First-principles data

Formula; Symmetry; Case; Theory; Remark; Result
3C-SiC; F-43m; Zn on Si's site, charge -2, no free-carrier scattering, 1e20 defects/cm³; PBEsol (partly with r²SCAN force constants) + T-matrix and Boltzmann transport; "the same calculation in r2SCAN missed its lab check on dopants that give free carriers; the defect's scattering is probably a little low; may not be converged in the phonon mesh"; "LTC at 300 K with a 20 nm boundary MFP 29.5 W m-1 K-1; LTC at 300 K with a 100 nm boundary MFP 64.6 W m-1 K-1; LTC at 300 K with a 1000 nm boundary MFP 109 W m-1 K-1"
elemental silicon; -; Gd_Si defect, charge state +1, off-center Gd, free-carrier scattering neglected; r²SCAN + T-matrix and Boltzmann transport; "this method missed its lab check on dopants that give free carriers; rough, as it's largely extrapolated to long waves"; lattice thermal conductivity (LTC) with 1 × 10^21 defects/cm^3 at T = 300 K 12.8 W m-1 K-1
aluminium nitride; -; B_N defect, charge state -2, free-carrier scattering neglected, defect concentration 1 × 10²⁰ cm⁻³, directionally averaged; r²SCAN + T-matrix and Boltzmann transport; "this method missed its lab check on dopants that give free carriers; the defect's scattering is probably a little low; the change in the bonds probably reaches beyond the atoms calculated"; LTC at 300 K with the defect modelled solely by changes in interatomic force constants 185 W m-1 K-1
cubic diamond (carbon); -; S_C defect, q = +1, S = 1/2, n_def = 1 × 10²⁰ cm⁻³, no scattering by free electrons or holes; HSE06 (partly with r²SCAN force constants) + T-matrix and Boltzmann transport; "the same calculation in r2SCAN missed its lab check on dopants that give free carriers; leaves out scattering by the defect's spin or reorientation; from a small supercell, whose images affect the defect strongly; the force constants are rough"; "LTC at 300 K with a 20 nm boundary MFP 60.3 W m-1 K-1; LTC at 300 K with a 100 nm boundary MFP 152 W m-1 K-1; LTC at 300 K with a 1000 nm boundary MFP 300 W m-1 K-1"